{"compound": "H2_ad → 2 H_ad on Rh(111) with a preadsorbed O layer of 11.9 atoms nm⁻²", "system": "1.01 nm² surface supercell", "method": "optB88-vdW//rev-vdW-DF2", "remark": "not checked against measurements", "reaction energy for separately adsorbed reactants and products [eV]": -0.07}
{"compound": "amorphous Si3N4 with 4.3 NH2 and 4.3 NH per nm²", "system": "reaction Ru(tmm)(CO)3 → Ru(tmm)(CO)2* + CO (Ru(tmm)(CO)3 = tricarbonyl(trimethylenemethane)ruthenium) at a full inhibitor layer of HCOOH (bound by HCOOH + NH2* → CHO2* + NH3; 4.3 per nm²), less one molecule per cell,, 1.16 nm² cell", "method": "rev-vdW-DF2//r2SCAN+rVV10", "remark": "not checked against measurements; its edge-sharing tetrahedra may be unusually reactive; one patch of a glass that a learned potential made; the separated products may be too high; the slab has a lower form", "ΔE_rxn (separated reactants → separated products) [eV]": 0.98}
{"compound": "clean a-HfO2 surface", "system": "reaction MoO2Cl2 → MoO2Cl* + Cl* at a full inhibitor layer of (dimethylamino)trimethylsilane (bound by SiMe3(NMe2) → SiC3H9* + C2H6N*; 0.8 per nm²), 1.19 nm² surface unit cell", "method": "rev-vdW-DF2//r2SCAN+rVV10", "remark": "not checked against measurements; one patch of a glass that a learned potential made", "adsorbed-product state energy with respect to the isolated reactants [eV]": -1.12}
{"compound": "the reaction C2H2* → 2 CH* on Si-terminated IrSi(011) (axes b < a < c)", "method": "rev-vdW-DF2", "remark": "not checked against measurements", "reaction energy for separately adsorbed reactants and products [eV]": 1.41}
{"compound": "clean W(110)", "system": "reaction SiMe2(C2H4CF3)(NMe2) → SiMe2(C2H4CF3)* + NMe2* (SiMe2(C2H4CF3)(NMe2) = (dimethylamino)dimethyl(3,3,3-trifluoropropyl)silane), 1.13 nm² surface unit cell", "method": "optB88-vdW//r2SCAN+rVV10", "remark": "not checked against measurements", "E(adsorbed products) − E(separated reactants), with the surface annealed [eV]": -2.01}
{"compound": "amorphous Si2N2O slab bearing NH2 (1.7 nm⁻²), OH (3.4 nm⁻²) and NH (3.4 nm⁻²)", "system": "reaction O-H* + SiH3Me → O-SiH2Me* + H2 (SiH3Me = methylsilane), 1.18 nm² surface unit cell", "method": "ωB97M-V//r2SCAN+rVV10", "remark": "not checked against measurements; its edge-sharing tetrahedra may be unusually reactive; one patch of a glass that a learned potential made; the gaseous product is hardly bound there; the slab has a lower form", "adsorbed-product state energy with respect to the isolated reactants [eV]": -1.09}
{"compound": "step from cyclo[CH(O)CHCHCHCHCH]* and O* (initial state) to cyclo[CCHCH(O)CHCHCH]* and OH* (final state) on the Mo(321) facet", "method": "r2SCAN+rVV10//rev-vdW-DF2", "remark": "not checked against measurements", "reaction energy for separately adsorbed reactants and products [eV]": 0.73}
{"compound": "the reaction IrF6* + H* → IrF5* + HF* on Ir(211)", "method": "optB88-vdW//rev-vdW-DF2", "remark": "this method puts whole depositions too far uphill", "reaction energy for separately adsorbed reactants and products [eV]": -0.68}
{"compound": "SiCl3CH2CHCH2* → SiCl2CH2CHCH2* + Cl* on the Si-terminated NiSi2(111) surface", "method": "r2SCAN+rVV10//rev-vdW-DF2", "remark": "not checked against measurements", "reaction energy for separately adsorbed reactants and products [eV]": -0.95}
{"compound": "H/Si(001)-(2×1), H-covered everywhere but the reaction site", "system": "reaction AsH2* + H* → AsH* + H2(g) (elimination from an adsorbed fragment; the group's H leaves with the other site's H) at neighbouring atoms of two dimers in one row (Si-AsH2 and Si-H), surface cell area 2.36 nm²", "method": "r2SCAN+rVV10", "remark": "not checked against measurements; its electronic state is in doubt; the path's product lies well above the lowest", "overall reaction energy, products separated [eV]": 2.05, "energy of desorption of the gaseous product [eV]": 0.02}
{"compound": "Si0.5Ge0.5(100) (2×1) reconstruction with one H on each atom of the dimers", "system": "etch step (*Ge)2(*GeH)SiH + F2(g) → (*Ge)2SiHF + *GeHF (F2 breaking the Si-Ge dimer bond), bonded neighbors of one Si in the initial state: H (1.49 Å), Ge (2.38 Å), Ge (2.39 Å), Ge (2.44 Å), lateral cell area 1.22 nm²", "method": "r2SCAN+rVV10", "remark": "not checked against measurements; one random arrangement of the alloy", "ΔE_rxn (separated reactants → product) [eV]": -7.08, "ΔE_rxn (separated reactants → product, most favourable site found) [eV]": -7.23}
{"compound": "Al(CH3CH(CH2)CH3)3F* → Al(CH3CH(CH2)CH3)2F* + CH3CH(CH2)CH3* on the Al-terminated Al3Ti(110) surface", "method": "r2SCAN+rVV10//rev-vdW-DF2", "remark": "this method puts whole depositions too far uphill", "reaction energy for separately adsorbed reactants and products [eV]": -0.24}